First-principles data

Y₅GaBi₂ in Pbam was studied in r²SCAN+rVV10, where its volume equals 28.4 Å³ per atom.
CuCoF₅ in Immm was studied in r²SCAN+U, where its volume equals 12.8 Å³ per atom.
PbZnSn2Cl8 in P-1 was studied in r²SCAN+rVV10, where its volume equals 25.6 Å³ per atom.
Within DFT-r2SCAN, Sc₄Si₂C in C2/m is found to have a volume of 17.5 Å³ per atom.